Computed values

r2SCAN+SOC run on AsOF3 [P1] finished: spin-splitting energy ΔE (VB) = 0.00 meV, spin splitting ΔCB = 0.00 meV
r2SCAN+SOC run on CsSnAsBr6 [P312] finished: spin-splitting energy ΔE (VB) = 60 meV, spin splitting ΔCB = 0.00 meV, linear spin-splitting coefficient of the conduction band = 0.09 eV Å